DFT results

Q: What does r2SCAN+D3(BJ) give for BeSe2Zn (Pmc2_1)?
A: The volume per atom is 20 Å^3/atom.

Q: What does HISS give for the CaSb(10-10) surface (P6_3/mmc) (slab thickness = 16.4 Å) (remark: doubtful: the gap is so narrow that the bands may be crossed or inverted)?
A: The calculated direct band gap is 0.986 eV.

Q: What does TM give for the (110) surface of GaGe2Bi (I-42d) (6.4 Å film)?
A: The vacuum work function is 4.4 eV.

Q: What does vdW-DF2 give for Pb4ZnSnHg2Te8 (C2/m)?
A: The density of states within about 0.4 eV of the Fermi energy is 0.273 states/eV per atom.